Simulation summary

crystal, symmetry, system, functional, bulk modulus K [GPa]
CrV2ZnN, P4/mmm, -, PBEsol, 230
Cr3RuAl4, P4/mmm, -, PET-OMat-S (machine-learned potential), 125
Cu2SnS2Se, Cmc21, -, r²SCAN, 69
ScSi, Pnma, -, r²SCAN, 107
WSi, P213, -, MACE-MPA-0 (machine-learned potential), 239
NaInBi, P1, -, PET-OMAD-S (machine-learned potential), 20
KNa2P, R3m, -, PBEsol, 16
CaInBr3, R3m, on the lattice of CaInCl3, r²SCAN, 38